{"compound": "half-Heusler MnNiSb", "system": "neutral antisite manganese on the nickel sublattice (MnNi), 24-site supercell, all Δμ = 0 relative to the elemental phases", "method": "r2SCAN", "remark": "doubtful: it includes the strain energy of another functional's geometry", "defect formation enthalpy ΔHf [eV]": 2.35}
{"compound": "AlGa₄As₄Sb", "space_group": "P1, no. 1", "system": "neutral antisite antimony on the gallium sublattice (SbGa) (site 1 of 4), 30-site supercell, all Δμ = 0 relative to the elemental phases", "method": "r2SCAN", "remark": "doubtful: it includes the strain energy of another functional's geometry", "defect formation enthalpy ΔHf [eV]": 2.58}
{"compound": "zinc-blende InAs", "space_group": "F-43m", "system": "neutral Cu interstitial, 32-atom cell, In-rich", "method": "r²SCAN+D4", "remark": "doubtful", "defect formation enthalpy ΔHf [eV]": 1.58}
{"compound": "GeSSe", "space_group": "P3m1, no. 156", "system": "neutral antisite sulfur on the selenium sublattice (SSe) (site 1 of 2), 24-site supercell, all Δμ = 0 relative to the elemental phases", "method": "PET-OMat-S+D3(BJ) (machine-learned potential)", "defect formation enthalpy ΔHf [eV]": -0.36}
{"compound": "ordered In₀.₇₅Ga₀.₂₅Sb", "space_group": "R3m, no. 160", "system": "neutral antisite indium on the antimony sublattice (InSb) (site 4 of 4), 32-site supercell, all Δμ = 0 relative to the elemental phases", "method": "optB88-vdW", "remark": "doubtful: it includes the strain energy of another functional's geometry", "defect formation enthalpy ΔHf [eV]": 1.12}
{"compound": "HfZrSiGeO8", "space_group": "I-4m2", "system": "neutral O vacancy (next to 1 Si), 36-atom cell, from the pure elements", "method": "PBEsol", "defect formation enthalpy ΔHf [eV]": 5.73}
{"compound": "CaHg", "space_group": "Cmmm", "system": "neutral Ca vacancy, under +1% of biaxial strain in the (110) plane, 32-atom cell, Hg-rich", "method": "PBE+D3(BJ)", "remark": "doubtful: it includes the strain energy of another functional's geometry", "defect formation enthalpy ΔHf [eV]": 1.06}
{"compound": "ordered Si₀.₆₂₅Ge₀.₃₇₅", "space_group": "P1, no. 1", "system": "neutral germanium vacancy (VGe) (site 3 of 3), supercell of 32 atoms, under germanium-rich conditions", "method": "SevenNet-0 (machine-learned potential)", "defect formation enthalpy ΔHf [eV]": 1.70}
{"compound": "Pb2SSe", "space_group": "R-3m", "system": "neutral S interstitial, 28-atom cell, from the pure elements", "method": "PBEsol", "defect formation enthalpy ΔHf [eV]": 1.36}
{"compound": "Ge₂Si", "space_group": "P-1, no. 2", "system": "neutral silicon vacancy (VSi) (next to 4 Ge), supercell of 24 atoms, under germanium-rich conditions", "method": "PET-MAD-S 1.6 (machine-learned potential)", "defect formation enthalpy ΔHf [eV]": 2.67}
{"compound": "gold antimonide Au₅Sb", "space_group": "R32, no. 155", "system": "neutral gold vacancy (VAu) (next to 10 Au and 2 Sb), supercell of 24 atoms, under gold-rich conditions", "method": "r²SCAN+D4", "remark": "doubtful: it includes the strain energy of another functional's geometry", "defect formation enthalpy ΔHf [eV]": 0.14}
{"compound": "AlZr₂N MAX phase", "system": "neutral antisite aluminum on the nitrogen sublattice (AlN), 32-site supercell, all Δμ = 0 relative to the elemental phases", "method": "PET-OMat-S (machine-learned potential)", "defect formation enthalpy ΔHf [eV]": 6.76}
{"compound": "manganese iron fluoride MnFe₃F₈", "space_group": "Cmmm, no. 65", "system": "neutral iron vacancy (VFe) (site 1 of 2), 24-site supercell, all Δμ = 0 relative to the elemental phases", "method": "PBEsol", "remark": "not the ground state; doubtful", "defect formation enthalpy ΔHf [eV]": -0.87}
{"compound": "HfTiCN", "space_group": "R3m, no. 160", "system": "neutral hafnium vacancy (VHf), 64-site supercell, all Δμ = 0 relative to the elemental phases", "method": "AM05", "remark": "doubtful: it includes the strain energy of another functional's geometry", "defect formation enthalpy ΔHf [eV]": 6.00}
{"compound": "gold iron chromium telluride AuFeCr₂Te₆", "space_group": "R3, no. 146", "system": "neutral chromium vacancy (VCr) (7-fold site), 30-site supercell, all Δμ = 0 relative to the elemental phases", "method": "vdW-DF-cx", "remark": "doubtful: it includes the strain energy of another functional's geometry", "defect formation enthalpy ΔHf [eV]": 0.55}
{"compound": "ZrSiS", "space_group": "P4/nmm", "system": "neutral Si vacancy, 24-atom cell, from the pure elements", "method": "LAK", "remark": "doubtful: it includes the strain energy of another functional's geometry", "defect formation enthalpy ΔHf [eV]": 1.79}
{"compound": "Sc₂CaCO₂", "space_group": "I4/mmm, no. 139", "system": "neutral calcium vacancy (VCa), 30-site supercell, all Δμ = 0 relative to the elemental phases", "method": "SevenNet-l3i5 (machine-learned potential)", "defect formation enthalpy ΔHf [eV]": 2.84}
{"compound": "tantalum arsenide TaAs₂", "space_group": "C2/m, no. 12", "system": "neutral tantalum vacancy (VTa), supercell of 36 atoms, under arsenic-rich conditions", "method": "PET-MAD-S 1.6 (machine-learned potential)", "defect formation enthalpy ΔHf [eV]": 2.29}
{"compound": "ordered Sn₀.₂₅Si₀.₂₅Ge₀.₅", "space_group": "P1, no. 1", "system": "neutral tin vacancy (VSn) (site 3 of 3), 24-site supercell, all Δμ = 0 relative to the elemental phases", "method": "RPBE", "remark": "doubtful: it includes the strain energy of another functional's geometry", "defect formation enthalpy ΔHf [eV]": 1.68}
{"compound": "GaInPSb", "space_group": "R3m, no. 160", "system": "neutral native indium interstitial (Inᵢ), 28-site supercell, all Δμ = 0 relative to the elemental phases", "method": "PET-OMAD-S (machine-learned potential)", "defect formation enthalpy ΔHf [eV]": 1.16}
{"compound": "MoSSe", "space_group": "P3m1", "system": "neutral S vacancy (site 4 of 4), 36-atom cell, from the pure elements", "method": "LDA", "remark": "doubtful: it includes the strain energy of another functional's geometry", "defect formation enthalpy ΔHf [eV]": 3.61}
{"compound": "PbGeO₃", "space_group": "R-3c, no. 167", "system": "neutral germanium vacancy (VGe), 40-site supercell, all Δμ = 0 relative to the elemental phases", "method": "PBEsol", "defect formation enthalpy ΔHf [eV]": 5.84}
{"compound": "ordered Hg₀.₅Zn₀.₅S", "space_group": "R3m, no. 160", "system": "neutral sulfur vacancy (VS) (next to 3 Hg and 1 Zn), 28-site supercell, all Δμ = 0 relative to the elemental phases", "method": "r2SCAN", "defect formation enthalpy ΔHf [eV]": 0.83}
{"compound": "magnesium cadmium zinc oxide MgCdZn₂O₄", "space_group": "P3m1, no. 156", "system": "neutral magnesium vacancy (VMg), 32-site supercell, all Δμ = 0 relative to the elemental phases", "method": "PBEsol+D3(BJ)", "remark": "doubtful: it includes the strain energy of another functional's geometry", "defect formation enthalpy ΔHf [eV]": 8.79}